First-principles data

We ran r²SCAN and r²SCAN+rVV10 on trigonal SrCd<sub>2</sub>Sb<sub>2</sub> in P-3m1, trigonal and found that its ε(0) is 20. When valence-band holes in monoclinic AgPS<sub>3</sub> in C2/m, monoclinic is calculated with r²SCAN with spin–orbit coupling, the Seebeck coefficient at 600 K and a carrier concentration of 1e+18 cm⁻³ is 758 μV/K, the Seebeck coefficient at 600 K and a carrier concentration of 1e+19 cm⁻³ is 560 μV/K, the Seebeck coefficient at 600 K and a carrier concentration of 1e+20 cm⁻³ is 362 μV/K and the Seebeck coefficient at 600 K and a carrier concentration of 1e+21 cm⁻³ is 166 μV/K.